compound & symmetry & functional & E$_f$ [eV atom⁻¹] \\
\hline
Mg5CuIn & P4/mmm & MACE-MPA-0 (machine-learned potential) & -0.1 \\
Zr$_2$NiAu & Pmc2$_1$ & r2SCAN meta-GGA & -0.5 \\
MgAuF$_5$ & P-1 & HSE06 hybrid DFT & -2.2 \\
B$_2$PSb & I-42d & HSE06 hybrid DFT & 0.0 \\